Simulation summary

formula & space group & theory & volume [Å³/atom] \\
\hline
PN$_2$Br$_5$ & P1 & rVV10 & 29.9 \\